Calculated properties

Ti4MoTe4 (110) (I4/m, no. 87); r²SCAN+rVV10; surface energy γ 0.4 J m⁻²
HfCoBi (Pmma, no. 51); r²SCAN+rVV10; ΔHf -0.2 eV atom⁻¹
defect chalcopyrite ZnGa2Se4 (I-4, no. 82); r²SCAN; shear modulus μ 28 GPa; Young's modulus 69 GPa
Ca2MnAs2 (Ibam, no. 72); r²SCAN+rVV10; volumetric mass density 3.99 g/cc; energy relative to competing phases -20 meV atom⁻¹; energy of cohesion 3.98 eV atom⁻¹
ZnSiAsP (Cc, no. 9), carriers: electrons; a thermal average over PBEsol's bands (fitted to HSE06's, with spin-orbit coupling); m*_cond (electrons, HSE06 bands) 0.360 m_0
TiV2N (P4/nmm); r²SCAN; current spin polarization P (majority minus minority) 0.00 %; ωp,min over all directions 1.91 eV; ħω_p (largest principal component) 3.42 eV; resistivity–mean free path product 16.2 10⁻¹⁶ Ω m²; best-axis ρλ product 13.4 10⁻¹⁶ Ω m²; worst-axis ρλ product 28.1 10⁻¹⁶ Ω m²
PbNb6Te8 (P-3, no. 147); r²SCAN, intrinsic part, bands filled at 300 K; unconventional spin Hall conductivity (r²SCAN, spin polarisation along the spin flow) 146 ħ/e S/cm; spin Hall conductivity (r2SCAN) -129 ħ/e S/cm
Y2CuSn6 (Cmmm, no. 65); r²SCAN; shear modulus μ 38 GPa; Young's modulus 96 GPa
Cd4ZnS5 (R3m); HSE; computed Eg (direct) 2.20 eV
KAlSb4 (Pnma, no. 62); r²SCAN; κL along a at 300 K (BTE, r2SCAN) 0.66 W m-1 K-1; component of the lattice thermal conductivity tensor along b at 300 K (DFT-r2SCAN, BTE) 2.91 W m-1 K-1; c-axis phonon thermal conductivity κph at T = 300 K (Boltzmann transport equation, r²SCAN meta-GGA) 0.69 W m-1 K-1; phonon MFP at 50% of cumulative κL at 300 K from the Boltzmann transport equation with r2SCAN 14.6 nm; Tr(κL)/3 of the isotopically pure material at 300 K (BTE, r2SCAN functional) 1.43 W m-1 K-1; four-phonon scattering rate of heat-carrying phonons normalized to their total rate at 300 K (Boltzmann equation, r2SCAN functional) 14.7 %
Ta7B4C4 (Immm, no. 71); r²SCAN; magnetization M 0.0 μB/atom
CePt3Si (P4mm, no. 99); r²SCAN (remark: the magnetic order is undecided); max. atomic moment 0.89 μ_B; spontaneous magnetization 0.00 T; absolute DOS spin polarization at EF 0.00 %; FM stabilisation energy against the most favourable competing order -2 meV per magnetic atom [experimental value: ordered moment 0.16 μB (for Ce)]